- tetragonal Pt2MnAl (I4/mmm): r2SCAN bulk modulus 197 GPa